Simulation summary

Within PBEsol, LaYAl2O6 (I-42m) is found to have a density ρ of 6.021 g/cm3, an average nearest-neighbour interatomic distance of 1.993 Å, an a-axis lattice constant of 5.257 Å, a lattice parameter c of 7.538 Å and a mean distance d_avg of the 12 nearest atoms from the Y site of 2.646 Å.
Within r2SCAN, VSiC2 (P6_3mc) is found to have a density ρ of 3.917 g/cm3, an average nearest-neighbour interatomic distance of 1.905 Å, an a-axis lattice constant of 3.100 Å, a lattice parameter c of 10.50 Å and a mean distance d_avg of the 4 nearest atoms from the V site of 1.955 Å.
Within PBE, Bi3Sr2K5 (I4/mmm) is found to have a density ρ of 3.686 g/cm3, an average nearest-neighbour interatomic distance of 3.629 Å, an a-axis lattice constant of 5.844 Å, a lattice parameter c of 26.33 Å and a mean distance between the Bi site and its first-shell neighbors of 3.728 Å.
Within PBE, NiRu5 (P-3m1) is found to have a density ρ of 11.64 g/cm3, an average nearest-neighbour interatomic distance of 2.617 Å, an a-axis lattice constant of 2.710 Å, a lattice parameter c of 25.29 Å and a mean distance d_avg of the 12 nearest atoms from the Ni site of 2.649 Å.
MnBO3 (R-3c) was studied in PBE, where its density ρ equals 4.104 g/cm3, its average nearest-neighbour interatomic distance equals 1.521 Å, its a-axis lattice constant equals 4.653 Å, its lattice parameter c equals 14.73 Å and its mean distance d_avg of the 6 nearest atoms from the Mn site equals 2.047 Å.
In the lab, BaFI (P4/nmm) shows a = 4.654, c = 7.962 Å (PbFCl type, single crystal, X-ray diffraction). In the lab, BaFI (P4/nmm) shows a density of 5.45 g/cm³ (Eu-doped). Within PBEsol, matlockite-type BaFI is found to have a density ρ of 5.652 g/cm3, an average nearest-neighbour interatomic distance of 2.957 Å, an a-axis lattice constant of 4.596 Å, a lattice parameter c of 7.880 Å and a mean distance d_avg of the 9 nearest atoms from the I site of 3.593 Å.
In the lab, unstrained InN (cubic, F-43m) shows a density of 6.97 g/cm³ (X-ray). Within PBEsol, InN (F-43m) (+3% uniaxial strain along [110]) is found to have a density ρ of 6.827 g/cm3, an average nearest-neighbour interatomic distance of 2.163 Å, a shortest In nearest-neighbour distance of 2.163 Å, a longest In–X distance (X = first-shell neighbor) of 2.173 Å and a strain averaged over the two transverse directions of -0.998 %.
Pd4GeSn (P-6m2) was studied in PBEsol, where its density ρ equals 10.96 g/cm3, its average nearest-neighbour interatomic distance equals 2.612 Å, its a-axis lattice constant equals 4.402 Å, its lattice parameter c equals 5.571 Å and its mean distance between the Pd site and its first-shell neighbors equals 2.837 Å.
SnInAu3Cu3 (Pmm2) was studied in PBEsol, where its density ρ equals 12.25 g/cm3, its average nearest-neighbour interatomic distance equals 2.594 Å, its a-axis lattice constant equals 2.958 Å, its unit-cell parameter b equals 7.982 Å, its lattice parameter c equals 5.827 Å and its mean distance between the Cu site and its first-shell neighbors equals 2.673 Å.
Au2CaSe4 (I4_1/a) was studied in LDA, where its density ρ equals 7.870 g/cm3, its average nearest-neighbour interatomic distance equals 2.525 Å, its a-axis lattice constant equals 7.151 Å, its lattice parameter c equals 12.38 Å and its mean distance d_avg of the 8 nearest atoms from the Ca site equals 2.984 Å.
SiWS5 (I4mm) was studied in PBEsol, where its density ρ equals 3.083 g/cm3, its average nearest-neighbour interatomic distance equals 2.230 Å, its a-axis lattice constant equals 6.220 Å, its lattice parameter c equals 10.36 Å and its mean distance d_avg of the 2 nearest atoms from the S site equals 2.273 Å.
TiGeC2 (P6_3mc) was studied in PBEsol, where its density ρ equals 4.832 g/cm3, its average nearest-neighbour interatomic distance equals 1.992 Å, its a-axis lattice constant equals 3.301 Å, its lattice parameter c equals 10.53 Å and its mean distance d_avg of the 4 nearest atoms from the Ge site equals 1.994 Å.
Zn2SnMgO4 (Pm) was studied in PBEsol, where its density ρ equals 5.241 g/cm3, its average nearest-neighbour interatomic distance equals 1.996 Å, its a-axis lattice constant equals 5.470 Å, its unit-cell parameter b equals 3.326 Å, its lattice parameter c equals 5.897 Å and its interaxial angle β in the conventional cell equals 94.06 degrees.
Within PBEsol, Al4Ga3YN8 (Pm) is found to have a density ρ of 4.625 g/cm3, an average nearest-neighbour interatomic distance of 1.921 Å, an a-axis lattice constant of 5.575 Å, a unit-cell parameter b of 3.217 Å, a lattice parameter c of 10.37 Å and an interaxial angle β in the conventional cell of 90.70 degrees.
GaInN2 (R3m) was studied in PBE, where its density ρ equals 6.332 g/cm3, its average nearest-neighbour interatomic distance equals 2.018 Å, its a-axis lattice constant equals 3.396 Å, its lattice parameter c equals 16.75 Å and its mean distance d_avg of the 4 nearest atoms from the N site equals 2.086 Å.
Within r2SCAN, Zr2CaSrO6 (Imm2) is found to have a density ρ of 4.976 g/cm3, an average nearest-neighbour interatomic distance of 2.156 Å, an a-axis lattice constant of 5.801 Å, a unit-cell parameter b of 8.101 Å, a lattice parameter c of 5.768 Å and a mean distance d_avg of the 6 nearest atoms from the Zr site of 2.098 Å.
VZrC2 (R-3m) was studied in r2SCAN, where its density ρ equals 6.335 g/cm3, its average nearest-neighbour interatomic distance equals 2.181 Å, its a-axis lattice constant equals 3.138 Å, its lattice parameter c equals 15.32 Å and its mean distance d_avg of the 6 nearest atoms from the V site equals 2.142 Å.
Within PBEsol, Ni2LaPbS6 (Fm-3m) is found to have a density ρ of 6.006 g/cm3, an average nearest-neighbour interatomic distance of 2.432 Å, an a-axis lattice constant of 8.985 Å and a mean distance d_avg of the 12 nearest atoms from the Pb site of 3.177 Å.
In experiments on PbPdF4 (I4/mcm), the density is 6.92 g/cm³ (KBrF4 type, X-ray) and a = 5.873, c = 10.833 Å (KBrF4 type). PbPdF4 (I4/mcm) was studied in PBE, where its density ρ equals 6.603 g/cm3, its average nearest-neighbour interatomic distance equals 2.109 Å, its a-axis lattice constant equals 5.991 Å, its lattice parameter c equals 10.92 Å and its mean distance d_avg of the 8 nearest atoms from the Pb site equals 2.583 Å.
Within r2SCAN, TaW2ZrSi8 (C222) is found to have a density ρ of 8.216 g/cm3, an average nearest-neighbour interatomic distance of 2.520 Å, an a-axis lattice constant of 4.736 Å, a unit-cell parameter b of 8.570 Å, a lattice parameter c of 8.610 Å and a mean distance d_avg of the 14 nearest atoms from the W site of 2.874 Å.
Within LDA, AlInS3 (P6_3/mmc) is found to have a density ρ of 3.950 g/cm3, an average nearest-neighbour interatomic distance of 2.399 Å, an a-axis lattice constant of 3.909 Å, a lattice parameter c of 15.12 Å and a mean distance between the S site and its first-shell neighbors of 2.492 Å.
cubic potassium germanium triiodide was studied in r2SCAN, where its density ρ equals 3.961 g/cm3, its average nearest-neighbour interatomic distance equals 3.200 Å, its a-axis lattice constant equals 5.910 Å and its mean distance d_avg of the 12 nearest atoms from the K site equals 4.179 Å.
Al2W3TiC2 (P-3m1) (P-3m1 chemical order, 17% hetero-pairs) was studied in PBEsol, where its density ρ equals 10.72 g/cm3, its average nearest-neighbour interatomic distance equals 2.267 Å, its a-axis lattice constant equals 2.992 Å and its lattice parameter c equals 27.08 Å.
Within r2SCAN, Sr2TiLaO6 (Fm-3m) is found to have a density ρ of 4.986 g/cm3, an average nearest-neighbour interatomic distance of 2.191 Å, an a-axis lattice constant of 8.482 Å and a mean distance d_avg of the 6 nearest atoms from the Ti site of 1.943 Å.
Within PBEsol, HfSc2BaO6 (P4/mmm) is found to have a density ρ of 6.581 g/cm3, an average nearest-neighbour interatomic distance of 2.128 Å, an a-axis lattice constant of 3.948 Å, a lattice parameter c of 8.121 Å and a mean distance d_avg of the 6 nearest atoms from the Sc site of 2.017 Å.
Within rev-vdW-DF2, InScPI (P4mm) (at 4.5 GPa) is found to have a density ρ of 5.771 g/cm3, an average nearest-neighbour interatomic distance of 2.908 Å, a shortest I nearest-neighbour distance of 3.170 Å, a longest I–X distance (X = first-shell neighbor) of 3.170 Å and a relative volume variation of -23.77 %.
CrRb4S4 (P-43m) was studied in PBEsol, where its density ρ equals 3.124 g/cm3, its average nearest-neighbour interatomic distance equals 2.673 Å, its a-axis lattice constant equals 6.522 Å and its mean distance d_avg of the 4 nearest atoms from the Cr site equals 2.192 Å.
Within PBEsol, AlInSc2N4 (R3m) (R3m chemical order, 20% hetero-pairs) is found to have a density ρ of 5.515 g/cm3 and an average nearest-neighbour interatomic distance of 2.186 Å.
In the lab, MoSe2 (P63/mmc) shows a density of 6.9 g/cm³. molybdenum(IV) selenide (P2_1/m) was studied in r2SCAN+D3(BJ), where its density ρ equals 6.711 g/cm3, its average nearest-neighbour interatomic distance equals 2.534 Å, its a-axis lattice constant equals 5.927 Å, its unit-cell parameter b equals 3.291 Å, its lattice parameter c equals 12.92 Å and its interaxial angle β in the conventional cell equals 94.27 degrees.
KLiTe2 (P63/mmc) was studied in PBE, where its density ρ equals 3.492 g/cm3, its average nearest-neighbour interatomic distance equals 3.051 Å, its a-axis lattice constant equals 4.958 Å, its lattice parameter c equals 13.46 Å and its mean distance d_avg of the 6 nearest atoms from the K site equals 3.479 Å.
Within r2SCAN, SnCdS2 (P4/mmm) is found to have a density ρ of 5.499 g/cm3, an average nearest-neighbour interatomic distance of 2.811 Å, an a-axis lattice constant of 3.982 Å, a lattice parameter c of 5.622 Å and a mean distance d_avg of the 6 nearest atoms from the Cd site of 2.814 Å.
HfZr3Se8 (C2/m) was studied in PBEsol, where its density ρ equals 7.092 g/cm3, its average nearest-neighbour interatomic distance equals 2.667 Å, its a-axis lattice constant equals 15.49 Å, its unit-cell parameter b equals 4.962 Å, its lattice parameter c equals 6.613 Å and its interaxial angle β in the conventional cell equals 92.98 degrees.